vdW-DF run on InMgSrBa (F-43m), (1 1 0) facet, 11.7 Å thick layer (remark: doubtful: it includes the strain energy of another functional's geometry) finished: surface energy γ = 0.67 J/m2
HSE06 run on PtCaBa (P4/nmm), (1 0 0) facet, 9.4 Å thick layer (remark: doubtful: it includes the strain energy of another functional's geometry) finished: surface energy γ = 0.38 J/m2
OFR2 run on Sn2Zn2Ca (I4/mmm), (1 0 0) facet, 9.0 Å thick layer (remark: doubtful: it includes the strain energy of another functional's geometry) finished: surface energy γ = 0.57 J/m2
EAM (force field) run on CuAg7 (P4/mmm), (1 1 0) facet, 8.1 Å thick layer finished: surface energy γ = 0.96 J/m2
MACE-MPA-0 (machine-learned potential) run on Al3IrFe2 (P4/mmm), (1 1 0) facet, 6.2 Å thick layer finished: surface energy γ = 1.85 J/m2
r²SCAN run on AuCa2Ge2 (C2/m), (0 1 0) facet, 8.9 Å thick layer finished: surface energy γ = 1.09 J/m2
r²SCAN run on K2UO4 (potassium uranate) (I4/mmm), (0 0 1) facet, 19.8 Å thick layer finished: surface energy γ = 0.23 J/m2
LDA run on Sr2Ga3 (Cmcm), (001) surface, 4.3 Å film (remark: doubtful: it includes the strain energy of another functional's geometry) finished: surface energy γ = 0.89 J/m2
GGA-PBEsol run on AgPdF4 (C2/m), (1 0 0) facet, 10.7 Å thick layer finished: surface energy γ = 0.15 J/m2
TM run on PtLaGe3 (I4mm), (1 0 0) facet, 6.7 Å thick layer (remark: doubtful: it includes the strain energy of another functional's geometry) finished: surface energy γ = 1.07 J/m2
HSE06 run on Ru6Mo (C2/m), (1 0 0) facet, 8.4 Å thick layer (remark: doubtful: it includes the strain energy of another functional's geometry) finished: surface energy γ = 3.14 J/m2
optB88-vdW run on AlTa2O6 (P42/mnm), (0 0 1) facet, 8.9 Å thick layer (remark: doubtful: it includes the strain energy of another functional's geometry) finished: surface energy γ = 2.34 J/m2
r²SCAN run on CoSn4 (P4/nbm), (100) surface, 9.3 Å film finished: surface energy γ = 0.84 J/m2
r2SCAN+SOC run on InTi2 (Cmcm), (0 1 0) facet, 14.4 Å thick layer (remark: doubtful: it includes the strain energy of another functional's geometry) finished: surface energy γ = 1.50 J/m2
PET-OMat-S (machine-learned potential) run on Ni4CoFe (Pmm2), (1 1 0) facet, 6.0 Å thick layer finished: surface energy γ = 2.07 J/m2
MACE-MPA-0 (machine-learned potential) run on AlCr (Imma), (1 1 0) facet, 8.6 Å thick layer finished: surface energy γ = 2.01 J/m2